Cs2AgClF8 [Immm]
functional: r2SCAN
splitting of the top two valence bands: 0.64 eV

hexagonal AsCNbTi [P6_3mc, #186]
functional: r2SCAN
Im ε_inter at ħω = 3 eV: 14
Im ε_inter at ħω = 5 eV: 10